Computed values

When IrSiSe3 (space group P-31m) is calculated with DD-r2SCANH with spin-orbit coupling, the bandgap difference (lowest direct − fundamental, DD-r2SCANH) is 0.16 eV. We ran DFT-r2SCAN on Hf2As3 (space group P4/nmm) and found that its theoretical VBM–CBM gap is 0.00 eV. When Y4BrCl3 (space group P3m1) is calculated with r2SCAN+rVV10, the average volume per atom is 28.2 A^3/atom. When K2Cu3(SeO3)4 (space group C2/m) is calculated with r2SCAN+U, the bulk elastic modulus is 55 GPa. We ran time-dependent r2SCAN on BaB6 (space group Pm-3m) and found that its TDDFT principal electron energy-loss peak position is 26.3 eV. When MgBe3Se4 (space group I-42m) is calculated with DFT-r2SCAN, the net spin moment is 0.00 μB/atom. We ran DFT-r2SCAN on HgP2 (space group Pna21) and found that its theoretical VBM–CBM gap is 1.44 eV. When Ba3Nb5O14N (space group Cm) is calculated with r2SCANh, the theoretical Eg (direct) is 2.22 eV and the density is 5.72 g/cm3. We ran r2SCAN, for the best-conducting or the mean polarisation on LiCa2Ge6 (space group Amm2) and found that its ħω_p of the lowest plasmon (most conductive polarisation or polarisation average) is 15.50 eV. We ran DFT-r2SCAN on YNi2Cu2Zn (space group Cmmm) and found that its 300 K resistivity of 8-nm-wide square nanowires calculated with the r²SCAN functional is 15.9 uOhm cm. We ran DFT-r2SCAN on La4Ga6O15 (space group Ima2) and found that its density is 5.94 g/cm3, its E_hull (compound itself excluded from the hull) is 12 meV/atom and its cohesive energy Ec is 5.79 eV/atom. When WRe2C (space group P-6m2) is calculated with DFT-r2SCAN, the formation energy from the elements is 0.12 eV/atom.